Calculated properties

According to rev-vdW-DF2//r2SCAN+rVV10, the reaction GeH4(g) → GeH3* + H* (dissociative adsorption; GeH3 goes to the Ge rest atom and H to the Ge adatom) at an adatom and the nearest rest atom (bare Ge and bare Ge) on clean Ge(111)-2×2 with adatoms (1.66 nm² cell) (remark: r2SCAN+rVV10 missed its lab check on barriers) has an activation barrier (from the adsorbed state) of 0.90 eV, a transition-state energy (relative to the separated reactants) of 0.65 eV, a reverse barrier of 1.36 eV and an overall barrier (largest rise from any state to a later one) of 0.90 eV.
According to RPBE//r2SCAN+rVV10, the etch step *ReCl2 + *Cl → ReCl3(g) (the Re is an adatom, and takes Cl from the terrace) on Re(0001) with a terrace Cl coverage of 1.0 nm⁻² (1.05 nm^2 surface supercell) (remark: not checked against measurements; a higher saddle may lie on the way) has an activation barrier of 0.85 eV and a reverse barrier (from the adsorbed products) of -0.08 eV.
At the r2SCAN+rVV10 level, the reaction SiHCl3(g) → SiHCl2* + Cl* (dissociative adsorption; SiHCl2 goes to the Si atom and Cl to the Sb atom) at the two atoms of one dimer (bare Si and bare Sb) on otherwise H-terminated Si(001)-(2×1) (periodic surface cell, 2.36 nm²) (remark: this method missed its lab check on barriers; a lower path may exist; other bonds change too; the surface rearranged as it relaxed) shows an activation barrier (from the start of the path) of 0.99 eV, a transition-state energy (relative to the separated reactants) of 0.62 eV, a reverse barrier of 0.67 eV and an overall barrier (largest rise from any state to a later one) of 0.99 eV.
According to RPBE//r2SCAN+rVV10, the etch step *NH + HF(g) → F (on 1 Ga) + *NH-H (HF splitting its H-F bond; once the site has reacted with 1 HF) on clean (10-10) facet of GaN (supercell cross-section 0.99 nm²) (remark: not checked against measurements; a higher saddle may lie on the way) has an activation barrier (from the adsorbed state) of 0.92 eV, a transition-state energy (relative to the separated reactants) of 0.26 eV and a reverse barrier of 1.21 eV.
At the ωB97M-V//r2SCAN+rVV10 level, the reaction BuPO3H2 → O2P(OH)Bu* + H* (by O-H scission, opening one of the surface's Si-O bonds; BuPO3H2 = butylphosphonic acid) on methyl-terminated amorphous SiO₂ with residual OH (2.8 Si-CH₃ and 1.4 OH per nm²), a model of SiOCH (simulation cell cross-section 1.45 nm²) (remark: r2SCAN+rVV10 missed its lab check on barriers; a lower path may exist; one patch of a glass that a learned potential made; the slab may have a lower form) shows an activation barrier (from the adsorbed state) of 1.61 eV and a transition-state energy (relative to the separated reactants) of 0.32 eV.
According to HSE06-D3(BJ)//r2SCAN+rVV10 with a ωB97M-V cluster correction, the reaction H* + H* → H2(g) (recombinative desorption) at the two atoms of one dimer (Ge-H and Ge-H) on H-covered Si(001)-2×1, with its top three layers of Ge (periodic surface cell, 2.36 nm²) (remark: r2SCAN+rVV10 missed its lab check on barriers; a higher saddle may lie on the way; other bonds change too; the surface rearranged as it relaxed) has an activation barrier of 2.52 eV and a reverse barrier (from the adsorbed products) of 1.13 eV.
According to optB88-vdW//r2SCAN+rVV10, the reaction Hf(NMe2)4 → Hf(NMe2)3* + NMe2* (Hf(NMe2)4 = tetrakis(dimethylamido)hafnium) on amorphous InGaZnO₄ surface with an OH density of 6.9 nm⁻² (simulation cell cross-section 1.16 nm²) (remark: r2SCAN+rVV10 missed its lab check on barriers; a lower, reacted state exists; crowded by its periodic images; one patch of a glass that a learned potential made; the saddle may be that of another motion; the slab has a lower form) has an activation barrier (from the adsorbed state) of 0.90 eV.
At the rev-vdW-DF2//r2SCAN+rVV10 level, the reaction BuPO3H2 → O2P(OH)Bu* + H* (by O-H scission; BuPO3H2 = butylphosphonic acid) on amorphous Al₂O₃ surface with an OH density of 7.2 nm⁻² (simulation cell cross-section 1.11 nm²) (remark: r2SCAN+rVV10 missed its lab check on barriers; one patch of a glass that a learned potential made; other bonds change too; the slab has a lower form) shows an activation barrier (from the adsorbed state) of 0.83 eV and a transition-state energy (relative to the separated reactants) of -1.57 eV.
According to HSE06-D3(BJ)//r2SCAN+rVV10, the ligand transfer F* + SiHCl(CH3)2 → H* + SiFCl(CH3)2, which hands H to a top Ga atom (originally bonded to 3 F and 2 O) on fluorinated β-phase Ga₂O₃(010) with 11.6 F per square nanometre (1.37 nm^2 surface supercell) (remark: r2SCAN+rVV10 missed its lab check on barriers; the surface is metastable, as it has a lower form) has an activation barrier (from the adsorbed state) of 0.46 eV, a transition-state energy (relative to the separated reactants) of -0.54 eV, a reverse barrier (from the adsorbed products) of 0.98 eV and an overall barrier (largest rise from any state to a later one, desorption included) of 0.93 eV.
At the ωB97M-V//r2SCAN+rVV10 level, the reaction O-H* + InMe3 → O-InMe2* + CH4 (InMe3 = trimethylindium) on amorphous HfO₂ surface with an OH density of 6.7 nm⁻² (simulation cell cross-section 1.19 nm²) (remark: r2SCAN+rVV10 missed its lab check on barriers; one patch of a glass that a learned potential made) shows an activation barrier (from the adsorbed state) of 0.67 eV and a transition-state energy (relative to the separated reactants) of -0.59 eV.
According to r2SCAN+rVV10, the reaction C4H12NOSi* + H2 → C4H13NOSi + H* at a full inhibitor layer of bis(dimethylamino)dimethylsilane (bound by SiMe2(NMe2)2 + H* → SiC4H12N* + C2H7N; 2.3 per nm²) on hydroxylated m-ZrO₂(-111) with 4.5 bridging OH/nm² (simulation cell cross-section 1.33 nm²) (remark: this method missed its lab check on layers' densities and losses; a higher saddle may lie on the way) has an activation barrier (from the adsorbed state) of 1.76 eV and a transition-state energy (relative to the separated reactants) of 1.63 eV.
At the optB88-vdW//r2SCAN+rVV10 level, the reaction C6H6N* + H2O → aniline + OH* at a full inhibitor layer of aniline (bound by aniline + OH* → C6H6N* + H2O; 3.9 per nm²) on amorphous Ta₂O₅ surface with an OH density of 4.7 nm⁻² (simulation cell cross-section 1.27 nm²) (remark: r2SCAN+rVV10 missed its lab check on layers' densities and losses; one patch of a glass that a learned potential made; the slab has a lower form) shows an activation barrier (from the adsorbed state) of 0.56 eV, a transition-state energy (relative to the separated reactants) of -0.27 eV, a reaction energy (from the separated reactants to the adsorbed products) of -1.29 eV, a reaction energy (from the separated reactants to the separated products) of 0.26 eV and a desorption energy of the gaseous product of 1.54 eV.